DFT results

Task: estimate the r²SCAN result for La3Zn3Al [C2/m].
Answer: mean Bader effective charge QB of La 1.14 e, mean Bader effective charge QB of Zn -1.08 e and mean Bader effective charge QB of Al -0.18 e